WGe2 (I4/mmm), (101) surface, 6.1 Å film by HSE06 → density of states within about 0.2 eV of the Fermi level 0.528 states/eV per atom
TlAlMo2O8 (P-3m1), neutral Tl interstitial, 36-atom cell by r2SCAN → net spin moment of the cell 1 μB, largest spin moment on one atom 0.112 μB
Mn₃CuFe₆Al₆ (C2) by MACE-MPA-0 (machine-learned potential) → shear modulus (Hill average) 63.92 GPa, Young's modulus (Hill average) 163.5 GPa, highest zone-centre vibration of the computed cell 360.8 cm⁻¹, energy of mixing from Mn2Fe3Al3 and Cu2Fe3Al3 in the Immm structure 19.71 meV/atom, Poisson's ratio (Hill average) 0.279, longitudinal speed of sound in a polycrystal 5.741 km/s
Ru2Al3 (I4/mmm), Bi substituting for Ru, 1 in 10 by HSE06 (remark: doubtful: the average over energy may be far from the value at the Fermi level itself, and can even change the other way) → density of states within about 0.4 eV of the Fermi level 0.226 states/eV per atom
indium(II) selenide (InSe) (Pmmn), Sn_In (6-fold site), 1 in 12 by PET-OMat-S (machine-learned potential) → substitution energy 0.04 eV
NbMo₃W₂CN₅ (Pm) by r2SCAN → density 11.18 g/cm³, mean distance to the nearest neighbour 2.166 Å, lattice constant a 5.004 Å, lattice constant b 2.889 Å, lattice constant c 8.534 Å, β of the conventional cell 90.12 °
Ir₄Co (I4/m), (110) surface, 4.2 Å film by SevenNet-l3i5 (machine-learned potential) → surface energy 3.13 J/m²
Fr₂VOF₅ (I4mm), S_O, 1 in 4 by r2SCAN → substitution energy 2.82 eV
TiMo2, (110) film, about 11 Å thick, with Ta for the outermost Ti by HSE12s+SOC (remark: doubtful) → density of states within about 0.2 eV of the Fermi level 0.594 states/eV per atom
ScCoC₂ (P4/nmm) by HISS → calculated band gap 0.00 eV
BiSb₅Se₆Te₃ (Cm), 2D sheet, 2 layers by rVV10 → cleavage energy 0.43 J/m²
Ti₂TaNi₂Al₅ (P4/mbm), neutral Ta_Ni, 40-atom cell, from the pure elements by r2SCAN → defect formation energy 2.81 eV
CoSBr (C2/m), sheet, 1 layer by r2SCAN+rVV10 → mean distance to the nearest neighbour 2.280 Å, height between the outermost atoms 2.868 Å, lattice constant a 3.322 Å, lattice constant b 5.973 Å
Al₂NP (R3m), (112̄0) surface, 8.7 Å film by LDA → ionization potential 5.15 eV
V4GaGe (P4/mmm), As substituting for Ge, 1 in 4 by r2SCAN+SOC → density of states within about 0.4 eV of the Fermi level 0.689 states/eV per atom
titanium orthosilicate (TiSiO₄) (F4̄3m), Al_Si, 1 in 4 by WC (remark: doubtful: it includes the strain energy of another functional's geometry) → substitution energy 2.43 eV